First-principles data

AlGa3InP4Sb (Pm); MS0 (remark: doubtful: it includes the strain energy of another functional's geometry); energy of mixing from In4AlP4Sb and Ga4AlP4Sb in the R3m structure: 0.116 meV/atom